Computed values

Formula	Symmetry	Case	Method	Remark	Substitution energy [eV]
tetragonal NiNbBaAs2	I-4m2	Sb_{As}, 1 in 10	PET-OMat-S (machine-learned potential)	-	0.86
Hg2ZnTe3	I-4m2	Sb substituting for Te (next to 4 Hg), 1 in 15	hybrid DFT (HSE06)	-	1.35
TaSi3C4	P3m1	B substituting for Si (site 2 of 3), 1 in 12	DFT-PBEsol	-	1.25
monoclinic La4GePTe2	P2/m	Se_{P}, 1 in 4	hybrid DFT (HSE06)	-	-0.85
orthorhombic Al3Zr2	Fdd2	Ti_{Zr}, 1 in 12	DFT-PBEsol	-	0.53
rhombohedral Sn3Ge4	R-3m	As_{Ge} (site 2 of 4), 1 in 24	DFT-PBEsol	doubtful: it relaxed to a cell whose proportions differ from the given one's by over 8%	0.22
Ba2PtZn3Ga4	P-4m2	Al substituting for Pt, 1 in 4	hybrid DFT (HSE06)	doubtful	0.94
tetragonal InAgTe2	I-42d	Hf_{In}, 1 in 8	hybrid DFT (HSE06)	doubtful: it includes the strain energy of another functional's geometry	0.39
nevskite (BiSe)	-	Nb_{Bi} (site 1 of 3), 1 in 18	r2SCAN+D3(BJ)	-	-0.08
hexagonal Ir3Ca5O12	P-62m	Se_{O} (4-fold site), 1 in 24	SevenNet-l3i5 (machine-learned potential)	-	2.98
rhombohedral ZrHf2S3Se3	R3	vanadium incorporated on the Zr sublattice, 1 in 4	rVV10	-	2.70
tetragonal CuHf3	P4/mmm	Zn_{Cu}, 1 in 8	hybrid DFT (HSE06)	-	-0.16
CdGa2O4	P-42m	Si substituting for Ga, 1 in 8	DFT-PBEsol	doubtful	-2.27
cubic AlV6Ge	Pm-3	As_{Ge}, 1 in 4	MACE-MPA-0 (machine-learned potential)	-	-0.24
1T-SnSe2	P-3m1	Bi substituting for Se, 1 in 18	MS-B86bl	doubtful: it includes the strain energy of another functional's geometry	1.62
rhombohedral Al4C3	R-3m	Ir_{Al} (4-fold site), 1 in 36	hybrid DFT (HSE06)	-	4.14